First-principles data

ZrH2(101) grown on InF3(0001), lattice match 2 was studied in r2SCAN+rVV10 (remark: this method failed a lab check: work of separation), where its ideal work of separation (W_sep) equals 1.24 J/m2.

Within r2SCAN+rVV10, PbF2(110) grown on Ca3WO6(10-1) is found to have an ideal work of separation (W_sep) of 1.51 J/m2, a shortest film–substrate distance of 2.23 Å and an interface dipole potential step ΔV of -1.04 eV.

TlI(010) grown on BaSnO3(110) was studied in r2SCAN+rVV10, where its ideal work of separation (W_sep) equals 0.792 J/m2, its shortest film–substrate distance equals 2.60 Å and its interface dipole potential step ΔV equals -0.364 eV.

a film of Ni(001) on LiNbO3(11−20) was studied in r2SCAN+rVV10 (remark: this method failed a lab check: a work of adhesion's change between two substrates), where its separation work equals 1.71 J/m2, its metal–substrate work of adhesion W_a (not exceeding 2σ_metal) equals 1.71 J/m2 and its θ_c equals 114 deg.

KLaO2(10-14) grown on TaON(100) was studied in r2SCAN+rVV10, where its ideal work of separation (W_sep) equals 1.50 J/m2, its shortest film–substrate distance equals 1.87 Å and its interface dipole potential step ΔV equals -2.80 eV.

Pm-3m Sr3SnO(111) on P4/mmm MnPt(110) was studied in r2SCAN+rVV10, where its ideal work of separation (W_sep) equals 2.39 J/m2, its shortest film–substrate distance equals 2.70 Å and its contact potential equals -1.58 eV.

Within r2SCAN+rVV10, InTe(100) grown on SnF4(001) (remark: this method failed a lab check: work of separation) is found to have an ideal work of separation (W_sep) of 0.357 J/m2.

KCl(100) grown on KN3(001) was studied in r2SCAN+rVV10, where its ideal work of separation (W_sep) equals 0.285 J/m2, its shortest film–substrate distance equals 2.83 Å and its interface dipole potential step ΔV equals -0.547 eV.

Ga(100) grown on Ag3PS4(010) was studied in r2SCAN+rVV10 (remark: this method failed a lab check: work of separation), where its ideal work of separation (W_sep) equals 0.606 J/m2.

TiAl(101) on S-ended Ti2SC(0001) (211 MAX structure) was studied in r2SCAN+rVV10, where its separation work equals 2.90 J/m2, its metal–substrate work of adhesion W_a (not exceeding 2σ_metal) equals 2.90 J/m2, its θ_c equals 65.3 deg and its interlayer distance at the interface equals 1.90 Å.

Within r2SCAN+rVV10, Fm-3m Pt(100) on Pm-3m SrTiO3(100), fit 4 (remark: this method failed a lab check: work of separation) is found to have an ideal work of separation (W_sep) of 1.53 J/m2.

Within r2SCAN+rVV10, Ta2Si(101) grown on MgO(100) (remark: this method failed a lab check: work of separation) is found to have an ideal work of separation (W_sep) of 1.27 J/m2.

Ia-3 La2O3(110) on P-4m2 AlInP2(112) [zincblende (110)] was studied in r2SCAN+rVV10, where its ideal work of separation (W_sep) equals 1.65 J/m2, its shortest film–substrate distance equals 1.77 Å and its interface dipole potential step ΔV equals -3.03 eV.

CeO2(110) grown on Bi2SiO5(110) was studied in r2SCAN+rVV10, where its ideal work of separation (W_sep) equals 1.66 J/m2, its shortest film–substrate distance equals 2.16 Å and its interface dipole potential step ΔV equals -0.496 eV.

Within r2SCAN+rVV10, hexagonal BN(0001) grown on SiGe(110) is found to have an ideal work of separation (W_sep) of 0.262 J/m2, a shortest film–substrate distance of 3.40 Å and an interface dipole potential step ΔV of -0.341 eV.

Nb2B3(010) grown on AlN(10-10) was studied in r2SCAN+rVV10 (remark: this method failed a lab check: work of separation), where its ideal work of separation (W_sep) equals 2.68 J/m2.